First-principles data

triclinic C₁₅H₁₆AgN₃O₃S in No. 2, (010) facet, top layer H (out of 3 H), then H, a half layer of C, C, 2 H, H, C, 2 H (out of 3 H) and C by r²SCAN+rVV10 → isotropic surface stress f (tensile positive) 0.0 N/m
AlB2-type MgB₂ in No. 191, (0001) facet, top layer a half layer of Mg, then 2 B by r2SCAN → isotropic surface stress f (tensile positive) 0.8 N/m